Calculated properties

crystal, space group, functional, remark, ΔHf [eV per atom]
Fe2Pt3, Fdd2, r2SCAN meta-GGA, -, -0.24
Fe6PdPt3Ni4, P1, MACE-MPA-0 (machine-learned potential), -, -0.10
SrY4Rh5, P4/mmm, r2SCAN meta-GGA, -, -0.75
In3GaTe3Se, Pm, DFT-LDA, doubtful: it includes the strain energy of another functional's geometry, -0.31
BaNiGa2, Cmcm, PET-OMat-S (machine-learned potential), -, -0.41
Ga6PSb5, C2, PET-OMat-S (machine-learned potential), -, -0.17
Sc4Zn, I4/mmm, GAM, doubtful: it includes the strain energy of another functional's geometry, -0.07
Ti2Mo2Rh, I4/mmm, PET-OMat-S (machine-learned potential), -, -0.47
CoNi2Cu3Al6, Cmmm, r2SCAN meta-GGA, doubtful: it includes the strain energy of another functional's geometry, -0.46
Mg3Y3PtPd2, P-62m, r2SCAN meta-GGA, -, -0.81
TiRh2, Cmmm, DFT (PBEsol), -, -0.72
AuCu6In2, C2/m, DFT (PBEsol), -, -0.01